| Crystal | Space group | Case | Functional | Remark | Result |
|---|---|---|---|---|---|
| CdN₄Sc₂Si | I-42m | at 10 GPa | DFT-PBEsol | - | calculated bandgap 2.13 eV |
| Cu2HgPbTe4 | I-42m | - | rev-vdW-DF2 | - | heat of formation -0.05 eV/atom |
| GaNi₄Sc | Cmmm | - | hybrid DFT (HSE06) | - | heat of formation -0.41 eV/atom |
| AsBe₄Na₄P₃ | I4mm | - | r2SCAN-L | - | heat of formation -0.53 eV/atom |
| AlGa₄InP₆ | P3m1 | - | PET-OMat-S (machine-learned potential) | - | V/N 21.8 A^3/atom |
| H₆IrLa | R-3m | - | DFT-PBEsol | without LO-TO splitting | highest Γ-point phonon frequency 2081 1/cm |
| NbSe2H | R3m | - | TASK | - | calculated bandgap 1.91 eV |
| BaGa₃Rh | I4mm | - | DFT (r2SCAN) | - | intrinsic resistivity at 300 K 34.5 μΩ·cm |